[PBEsol] In₂AlSb₂As (P3m1, no. 156): a = 4.427 angstrom, unit-cell parameter c = 10.85 angstrom, crystallographic density D_x = 5.185 g/cc, average distance from each atom to its closest neighbor = 2.660 angstrom, shortest interatomic contact = 2.630 angstrom
[r2SCAN] ordered PdSe₁.₂₅S₀.₇₅ (R3, no. 146) (remark: doubtful: the average over energy may be far from the value at the Fermi level itself, and can even change the other way): average DOS within approximately ±0.4 eV of the Fermi level = 0.537 states/eV per atom
[r2SCAN] cubic aluminum nitride (F4̄3m, no. 216), point defect Cd(Al), substituted fraction x = 1/27 (remark: doubtful): substitutional energy = 6.5 eV
[PBE] sodium bismuth titanate (C2/m, no. 12): cell volume per atom = 16 Å3/atom
[LDA] carbon, point defect B(C) in a sheet, substituted fraction x = 1/54 (remark: doubtful: it includes the strain energy of another functional's geometry): substitutional energy = 0.8 eV
[PBE] GaAlN2 (C222), Ge substituting for Al, under -0.5% of biaxial strain in the (110) plane ({100} on the underlying cubic axes), 1 in 8: a = 4.458 angstrom, b lattice parameter = 4.545 angstrom, unit-cell parameter c = 4.440 angstrom, mean dopant–neighbour distance over the 4 closest atoms = 1.915 angstrom, change in average atomic volume = 0.950 %
[PBEsol] hexagonal gallium nitride, point defect Cd(Ga), substituted fraction x = 1/18: a = 3.198 angstrom, unit-cell parameter c = 5.230 angstrom, mean dopant–neighbour distance over the 4 closest atoms = 2.173 angstrom, change in average atomic volume = 1.972 %
[SCAN] ordered W₀.₅Mo₀.₅O₃ (P4mm, no. 99), neutral point defect v(O) (next to 1 Mo), 32-site supercell: calculated widest gap in the density of states around E_F = 0.586 eV, calculated E_gap (HOMO-LUMO) = 0.000 eV